DFT results

Task: estimate the r2SCAN+SOC result for the (10-10) surface of trigonal LaScPd2Ga2 [P-3m1] (film 11.5 angstroms in thickness).
Answer: surface energy 1.6 J/m²

Q: What does HSE12s+SOC give for the (1 0 0) surface of orthorhombic Ag2GeTe3 [Imm2] (film 8.9 angstroms in thickness)?
A: The theoretical band gap is 0.9 eV.
Experimentally, bulk Ag2GeTe3 (phase not stated) has a band gap of 0.25 eV (electrical).

Task: estimate the PET-OMAD-S (machine-learned potential) result for the (0 1 0) surface of orthorhombic NbPdSi [Pnma] (film 5.6 angstroms in thickness).
Answer: surface energy 2.5 J/m²

Q: What does MACE-MPA-0 (machine-learned potential) give for rhombohedral Pd3Ge4 [R-3m]?
A: The energy of formation is -0.3 eV per atom.

Task: estimate the LDA result for the (1 1 0) surface of cubic SrCaPtAu [F-43m] (film 10.2 angstroms in thickness).
Answer: theoretical band gap 0.0 eV

Q: What does PBEsol give for rhombohedral Rh6Al6Si2Ge [R-3]?
A: The energy of formation is -0.8 eV per atom.

Task: estimate the PET-MAD-S 1.6 (machine-learned potential) result for orthorhombic Ca4TeSF4 [Cmmm].
Answer: shear modulus (Hill average) 28.92 GPa, Young's modulus (Hill average) 75.19 GPa, highest zone-centre vibration of the computed cell 389.1 cm⁻¹, energy of mixing from Ca2TeF2 and Ca2SF2 in the I4/mmm structure 19.46 meV/atom, Poisson's ratio (Hill average) 0.300 and longitudinal speed of sound in a polycrystal 5.294 km/s

Task: estimate the r2SCAN result for a slab model of the (110) surface of Mg3Zn2In (≈9-Å-thick layer with the outermost Mg substituted by Ag, indices in the ordered crystal's lattice basis).
Answer: work function 4.1 eV

Task: estimate the PBEsol result for a slab model of the (101) surface of Fe4CoSi (≈11-Å-thick layer with the outermost Fe substituted by Ni, indices in the ordered crystal's lattice basis).
Answer: work function 4.7 eV

Task: estimate the AM05 result for Y2Si3Ge3 [C2/m].
Answer: density of states within about 0.4 eV of the Fermi level 0.354 states/eV per atom

Q: What does HISS give for Ge substituting for P (site 1 of 2) in BaCoP2O7 [P-1] (1 in 12)?
A: The theoretical gap between filled and empty levels is 1.727 eV, the net spin moment of the cell is 19 μB and the largest spin moment on one atom is 3.183 μB.

Task: estimate the HSE06 result for a slab model of the (100) surface of RhCo2Pt (thickness: approx. 7 Å).
Answer: theoretical band gap 0.0 eV

Q: What does HSEsol give for chalcopyrite CdGeP2 [I-42d]?
A: The theoretical band gap is 1.6 eV.
As measured, it has a band gap of 1.8 eV.

Task: estimate the r2SCAN result for a neutral Al-on-Ca antisite defect (AlCa) in trigonal Ca3AuAl3Ge2 [P31m] (27 atoms per supercell).
Answer: mean outward shift of the defect site's first shell of neighbours -0.052 Å and largest shift of a host atom 0.227 Å

Q: What does PET-OMat-S (machine-learned potential) give for Si2CSn [P2/m]?
A: The elastic Debye temperature is 397.5 K.

Q: What does r2SCAN give for In4GaP2As3 [C2]?
A: The hole mass (harmonic mean over directions) is 0.104 m_e.